{"formula": "diamond cubic silicon", "case": "complex of platinum on a lattice site and fluorine in an interstitial position (Pt_Si–F_i), net spin 0 μB at charge +1 and 1 μB at charge 0, in a metastable form at charge +1", "xc": "DD-r2SCAN", "remark": "such barriers missed their lab check, and real ones can be far lower", "Marcus barrier height for electron trapping at the defect with charge +1 [eV]": 0.53, "ΔEb for h⁺ capture (Marcus), initial charge state 0 [eV]": 0.43}